First-principles data

gas-phase reaction SiCl3(NHEt) → SiHCl3 + HN=CHMe / transition-state theory on ωB97M(2)//PBE0-D3(BJ) (remark: not checked against measurements) / log10 of the high-pressure rate constant in s⁻¹ (200 °C) -21.0 / log10 of the high-pressure rate constant in s⁻¹ (300 °C) -15.1 / log10 of the high-pressure rate constant in s⁻¹ (400 °C) -10.9
the gas-phase reaction GaH2(tBu) → GaH3 + Me2C=CH2 / transition-state theory on ωB97M(2)//PBE0-D3(BJ) (remark: not checked against measurements) / log10 of the high-pressure rate constant in s⁻¹ (200 °C) -3.5 / log10 of the high-pressure rate constant in s⁻¹ (300 °C) -0.8 / log10 of the high-pressure rate constant in s⁻¹ (400 °C) 1.2
gas-phase reaction Bi(NMe2)3 → BiH(NMe2)2 + MeN=CH2 / transition-state theory on PBE0-D3(BJ) (remark: not checked against measurements) / log10 of the high-pressure rate constant in s⁻¹ (200 °C) -7.7 / log10 of the high-pressure rate constant in s⁻¹ (300 °C) -4.0 / log10 of the high-pressure rate constant in s⁻¹ (400 °C) -1.4
gas-phase reaction V(OtBu)4 → V(OH)(OtBu)3 + Me2C=CH2 / transition-state theory on ωB97M-V (remark: not checked against measurements) / log10 of the high-pressure rate constant in s⁻¹ (200 °C) -10.7 / log10 of the high-pressure rate constant in s⁻¹ (300 °C) -6.3 / log10 of the high-pressure rate constant in s⁻¹ (400 °C) -3.2
gas-phase reaction SiH3(NMe2) → SiH4 + MeN=CH2 / transition-state theory on ωB97M(2)//PBE0-D3(BJ) (remark: not checked against measurements) / log10 of the high-pressure rate constant in s⁻¹ (200 °C) -24.0 / log10 of the high-pressure rate constant in s⁻¹ (300 °C) -17.5 / log10 of the high-pressure rate constant in s⁻¹ (400 °C) -12.9
gas-phase reaction Sn(OMe)2 → SnH(OMe) + HCHO / transition-state theory on ωB97M-V//PBE0-D3(BJ) (remark: not checked against measurements; the saddle lies below the separated products) / log10 of the high-pressure rate constant in s⁻¹ (200 °C) -2.6 / log10 of the high-pressure rate constant in s⁻¹ (300 °C) 0.2 / log10 of the high-pressure rate constant in s⁻¹ (400 °C) 2.3
gas-phase reaction SiH3(OMe) → SiH4 + HCHO / transition-state theory on r2SCAN-D4//PBE0-D3(BJ) (remark: not checked against measurements) / log10 of the high-pressure rate constant in s⁻¹ (200 °C) -19.9 / log10 of the high-pressure rate constant in s⁻¹ (300 °C) -14.2 / log10 of the high-pressure rate constant in s⁻¹ (400 °C) -10.1
gas-phase reaction SbH2(NHtBu) → SbH + tBuNH2 / transition-state theory on PBE0-D3(BJ) (remark: not checked against measurements; the products need a change of spin) / log10 of the high-pressure rate constant in s⁻¹ (200 °C) -5.4 / log10 of the high-pressure rate constant in s⁻¹ (300 °C) -2.1 / log10 of the high-pressure rate constant in s⁻¹ (400 °C) 0.2
gas-phase reaction InH2(nPr) → InH + C3H8 / transition-state theory on PBE0-D3(BJ) (remark: not checked against measurements) / log10 of the high-pressure rate constant in s⁻¹ (200 °C) -9.7 / log10 of the high-pressure rate constant in s⁻¹ (300 °C) -5.7 / log10 of the high-pressure rate constant in s⁻¹ (400 °C) -2.9
the gas-phase reaction Hf(MeCp)(OtBu)3 → Hf(MeCp)(OH)(OtBu)2 + Me2C=CH2 / transition-state theory on ωB97M-V//PBE0-D3(BJ) (remark: not checked against measurements) / log10 of the high-pressure rate constant in s⁻¹ (200 °C) -14.9 / log10 of the high-pressure rate constant in s⁻¹ (300 °C) -9.9 / log10 of the high-pressure rate constant in s⁻¹ (400 °C) -6.4
the gas-phase reaction GaH2(SH) → GaH + H2S / transition-state theory on ωB97M-V//PBE0-D3(BJ) (remark: not checked against measurements) / log10 of the high-pressure rate constant in s⁻¹ (200 °C) -12.7 / log10 of the high-pressure rate constant in s⁻¹ (300 °C) -8.0 / log10 of the high-pressure rate constant in s⁻¹ (400 °C) -4.7
gas-phase reaction S(NEt2)2 → S(NHEt)(NEt2) + C2H4 / transition-state theory on PBE0-D3(BJ) (remark: not checked against measurements) / log10 of the high-pressure rate constant in s⁻¹ (200 °C) -17.3 / log10 of the high-pressure rate constant in s⁻¹ (300 °C) -11.9 / log10 of the high-pressure rate constant in s⁻¹ (400 °C) -8.1
gas-phase reaction Sr(OEt)2 → Sr(OH)(OEt) + C2H4 / transition-state theory on ωB97M-V//PBE0-D3(BJ) (remark: not checked against measurements) / log10 of the high-pressure rate constant in s⁻¹ (200 °C) -15.0 / log10 of the high-pressure rate constant in s⁻¹ (300 °C) -10.1 / log10 of the high-pressure rate constant in s⁻¹ (400 °C) -6.6
gas-phase reaction HfCl3(NHEt) → HfHCl3 + HN=CHMe / transition-state theory on ωB97M-V//PBE0-D3(BJ) (remark: not checked against measurements; the saddle lies below the separated products) / log10 of the high-pressure rate constant in s⁻¹ (200 °C) -5.7 / log10 of the high-pressure rate constant in s⁻¹ (300 °C) -2.4 / log10 of the high-pressure rate constant in s⁻¹ (400 °C) -0.1
gas-phase reaction SiH3(NiPr2) → SiH3(NHiPr) + propene / transition-state theory on ωB97M(2)//PBE0-D3(BJ) (remark: not checked against measurements) / log10 of the high-pressure rate constant in s⁻¹ (200 °C) -18.8 / log10 of the high-pressure rate constant in s⁻¹ (300 °C) -13.1 / log10 of the high-pressure rate constant in s⁻¹ (400 °C) -9.1
gas-phase reaction Si(nBu)(NMe2)3 → SiH(NMe2)3 + C4H8, C4H8: 1-butene / transition-state theory on ωB97M-V//PBE0-D3(BJ) (remark: not checked against measurements) / log10 of the high-pressure rate constant in s⁻¹ (200 °C) -25.1 / log10 of the high-pressure rate constant in s⁻¹ (300 °C) -18.5 / log10 of the high-pressure rate constant in s⁻¹ (400 °C) -13.8